Task: estimate the HSE result for ordered Hf$_{0.75}$Ti$_{0.25}$SnO$_{3}$ (Pm).
Answer: theoretical electronic band gap 3.49 eV

Task: estimate the r²SCAN+rVV10 result for BeHgS$_{2}$ (Pna2$_{1}$).
Answer: theoretical electronic band gap 1.97 eV

Task: estimate the HSE result for ferrous oxide (C2/c).
Answer: theoretical electronic band gap 2.29 eV

Task: estimate the HSE06 with spin-orbit coupling result for Cd$_{2}$MgTe$_{3}$ (Cc).
Answer: theoretical electronic band gap 1.86 eV

Q: What does HSE06+D3 give for SnBaTeO$_{6}$ (P312)?
A: The theoretical electronic band gap is 4.79 eV.

Task: estimate the G0W0 with spin-orbit coupling result for LaTlSe$_{2}$ (R-3m).
Answer: theoretical electronic band gap 2.39 eV

Q: What does an optimally tuned hybrid give for Ga$_{4}$Nd$_{3}$LaO$_{12}$ (Pm) (remark: 4f levels left out)?
A: The theoretical electronic band gap is 6.12 eV.

Q: What does DD-r²SCANH with spin-orbit coupling give for BaSn3O4 (P-62c)?
A: The theoretical electronic band gap is 3.12 eV.